Calculated properties

1. Ra2CuO3 (Immm, #71): r2SCAN meta-GGA spacing between the uppermost valence band and the next one of like spin 0.62 eV
2. VO3 (C2/m, #12): r²SCAN+rVV10 spacing between the uppermost valence band and the next one of like spin 0.04 eV
3. FrCuCl3 (C2/c): r²SCAN+rVV10 spacing between the uppermost valence band and the next one of like spin 0.03 eV
4. Ca6PuO8 (Fm-3m, #225): r2SCAN meta-GGA spacing between the uppermost valence band and the next one of like spin 0.33 eV, energy offset to the valence-band maximum of the other spin channel 2.42 eV
5. AlMoSbO6 (P-31c, #163): r2SCAN meta-GGA spacing between the uppermost valence band and the next one of like spin 0.00 eV
6. PuTiF6 (P-1, #2): r²SCAN+U spacing between the uppermost valence band and the next one of like spin 0.15 eV
7. ReHCl6 (P-1): r²SCAN+rVV10 spacing between the uppermost valence band and the next one of like spin 0.02 eV
8. CoTcCl6 (C2/m, #12): r²SCAN+U+rVV10 spacing between the uppermost valence band and the next one of like spin 0.02 eV
9. InCrO4 (Cmcm, #63): r²SCAN+U spacing between the uppermost valence band and the next one of like spin 2.11 eV
10. Ba2Eu(AsO4)2 (R-3m): r2SCAN meta-GGA spacing between the uppermost valence band and the next one of like spin 0.00 eV
11. KRuH2Br8 (C2/m): r²SCAN+rVV10 spacing between the uppermost valence band and the next one of like spin 0.11 eV
12. GdCuOS (P4/nmm, #129): r2SCAN meta-GGA spacing between the uppermost valence band and the next one of like spin 0.00 eV
13. BaLaNiS3 (Cmcm, #63): r²SCAN+rVV10 spacing between the uppermost valence band and the next one of like spin 0.03 eV
14. K3Ce(PO4)2 (P21/m, #11): r²SCAN+U spacing between the uppermost valence band and the next one of like spin 0.00 eV, energy offset to the valence-band maximum of the other spin channel 2.27 eV
15. K2Cu2MnCl6 (C2/m, #12): r²SCAN+U+rVV10 spacing between the uppermost valence band and the next one of like spin 0.01 eV
16. Cs3CePu2Se6 (C2/m, #12): r²SCAN+rVV10 spacing between the uppermost valence band and the next one of like spin 0.40 eV, energy offset to the valence-band maximum of the other spin channel 1.63 eV